Simulation summary

| Crystal | Space group | System | Functional | Result |
|---|---|---|---|---|
| HfS8SnTiZr | P2/m, monoclinic | - | rev-vdW-DF2 | R(589 nm) 42.20 %; index of refraction at 589 nm 3.345; extinction coefficient at 589 nm 2.067; index of refraction at 193 nm 1.969; extinction coefficient at 193 nm 2.273 |
| Al5Cu7Zr | Cm, monoclinic | cadmium substitutional on aluminum (next to 5 Al, 8 Cu and 1 Zr), 1 out of 10 | HSE06 | substitution energy 0.9 eV |
| Ag2Au5Zr | I4/mmm, tetragonal | - | MS1 | calculated bandgap 0.0 eV |
| As2O6Ra(10-11) surface | P-31m, trigonal | 13.9 Å slab | HSE06 | calculated minimum direct band gap 4.902 eV |